Calculated properties

CdHg5Te6 [C2] was studied in PET-OMat-S (machine-learned potential), where its formation energy equals -0.15 eV/atom.